DFT results

Crystal; System; Theory; Remark; Hf 4f7/2 binding energy (referenced to the vacuum level of the adsorbate-free surface, calibrated to one measured line) [eV]
OH/H-terminated Ge(100)-(2×1) (one of each per dimer, all OH on the same side of the dimer row); "Hf atom (in C11H24HfN3; bonded to 3 N and 5 C, and to O of the surface) of reacted HfCp(NMe2)3 (turned into C11H24HfN3 (with H from the slab, on O)), coverage 0.78 per nm²"; HSE06 ΔSCF on r²SCAN+rVV10 geometries; "its lab check passed, but had no case like this; its calibration, in a metal, may not carry over; other products may be lower; less sure for a transition metal in a compound"; 20.11